compound	space group	system	functional	result
In₃GaAs₃Bi	#160	-	SG4	ΔH_f -0.08 eV/atom
MnSiO₃	#148	+1.6% (0001) biaxial strain	rigid-ion Morse (force field)	lowest optical phonon frequency at Γ (imaginary shown as negative) 153.2 cm^-1
SrMg4	Fmmm	-	r2SCAN	computed E_g 0.00 eV
Mg₂Sn₃S₃Se₂	#166	-	PET-MAD-S 1.6 (machine-learned potential)	volume 23.0 Å³ per atom
InGa2P3	I-4m2	+1.2% biaxial strain in the (001) plane	PBEsol	volume 22.0 Å³ per atom
SnPbCl₄	#2	-	SevenNet-l3i5 (machine-learned potential)	volume 31.0 Å³ per atom
MoPdGa	#187	-	SG4	ΔH_f -0.13 eV/atom
ZrFe₄Au	#216	-1% (001) biaxial strain	HSE06	DOS within ~0.2 eV of E_F 0.518 states/eV per atom; spin polarisation in the vicinity of the Fermi level -8.03 %; highest spin magnetic moment among all atomic sites 2.998 μB; strain energy E_s 2.143 meV atom⁻¹; half-trace of the in-plane stress tensor (compression negative) -2.446 GPa
CuAgZnGeS₄	#82	-	GAM	volume 21.4 Å³ per atom
tetradymite-type Hf2PTe2	R-3m	-	rVV10	computed E_g 0.00 eV
AuPd₂	#139	-	BEEF-vdW	DOS within ~0.2 eV of E_F 1.427 states/eV per atom; average Fermi velocity 2.688 10⁵ m/s
Ta₂PtAl₃	#166	-	PBEsol	elastic constant C33 399.1 GPa; elastic constant C44 123.7 GPa; direction-averaged ω_p 3.906 eV; in-plane Drude plasma frequency 3.768 eV; intraband plasma frequency ω_p (E ∥ c) 4.169 eV; direction-averaged ρλ 15.77 10⁻¹⁶ Ω m²